Task: estimate the r²SCAN result for Zr3Ni4Si4 in Immm.
Answer: incompressibility 181 GPa

Q: What does r²SCAN give for Ca3TaN3 in Cmcm?
A: The incompressibility is 88 GPa.

Q: What does r2SCAN+rVV10 give for BiAlSe2 in R-3m?
A: The incompressibility is 66 GPa.

Q: What does r2SCAN+U give for neltnerite (CaMn6SiO12)?
A: The incompressibility is 181 GPa.

Task: estimate the r²SCAN result for Au2ZnAl2 in Pmmn.
Answer: incompressibility 117 GPa

Task: estimate the r2SCAN+rVV10 result for Zr2Te2Se in P-3m1.
Answer: incompressibility 40 GPa

Task: estimate the r²SCAN result for ZrWSi in Pnma.
Answer: incompressibility 200 GPa

Task: estimate the r2SCAN+rVV10 result for Sr2ZnBiAs in Cmc2_1.
Answer: incompressibility 38 GPa

Task: estimate the r²SCAN result for Ti3Zn2 in I4/mmm.
Answer: incompressibility 111 GPa

Task: estimate the r²SCAN result for LaRuAl11 in C2/m.
Answer: incompressibility 97 GPa

Q: What does r²SCAN give for LaPd3Au2 in P6/mmm?
A: The incompressibility is 134 GPa.

Task: estimate the r²SCAN result for Ni2Rh5 in I4/mmm.
Answer: incompressibility 251 GPa